Simulation summary

The band of the symmetric C-H stretch of CH3 bonded to C (4 modes per cell) at the reacting site after the step Hf(NEtMe)4 → Hf(NEtMe)3* + NEtMe* on clean p(2×2)-reconstructed Si(100) surface with asymmetric dimers (cell area 1.2 nm²) was studied in rev-vdW-DF2 (remark: not checked against measurements; the product may have lower forms), where its infrared intensity (per cell, field normal to the surface) equals 19 km/mol.
The band of the Si-O stretch of OH bonded to Hf and Si (mixed with the bend of OH bonded to Si; one mode per cell) at the reacting site after the step O-H* + HfCl4 → O-HfCl3* + HCl on amorphous SiO2 with 4.1 OH per nm² (1.5 nm² cell) was studied in rev-vdW-DF2 (remark: not checked against measurements; one small patch, and a learned potential made the glass; the product may have lower forms), where its infrared intensity (per cell, field normal to the surface) equals 15 km/mol.
The band of the bend of GeH bonded to three Ge (8 modes per cell) on Ge(100)-2×1 saturated with one OH and one H per dimer (OH groups aligned on one side of the row) (cell area 1.3 nm²) was studied in GGA-PBEsol (remark: not checked against measurements; rough, from few k-points), where its infrared intensity (per cell, summed over both in-plane directions) equals 4300 km/mol.
The band of the antisymmetric deformation of CH3 bonded to C (mixed with the umbrella of CH3 bonded to O; antisymmetric deformation of CH3 bonded to O; 5 modes per cell) at the reacting site after the step N-H* + Hf(MeCp)2Me(OMe) → N-Hf(MeCp)2(OMe)* + CH4 on (0001) face of beta-Si3N4 carrying 6.0 NH2 sites and 6.0 NH sites per nm² (cell area 1.5 nm²) was studied in GGA-PBEsol (remark: not checked against measurements; the product may have lower forms; rough, from few k-points), where its infrared intensity (per cell, summed over both in-plane directions) equals 35 km/mol.
The band of the rock of CH3 bonded to N (the 3rd highest in wavenumber of 3 such; 2 modes per cell) at the reacting site after the step SiMe3(NMe2) → SiMe3* + NMe2* on bare (0001) surface of α-Al2O3 (cell area 1.4 nm²) was studied in rev-vdW-DF2 (remark: not checked against measurements; the product may have lower forms), where its infrared intensity (per cell, field normal to the surface) equals 0.0 km/mol.